Computed values

Cd$_3$Mg$_2$SeTe$_4$ (space group R3m, rhombohedral), (11-20) face, 9.0 Å film | PBEsol | calculated E$_{gap}$: 1.66 eV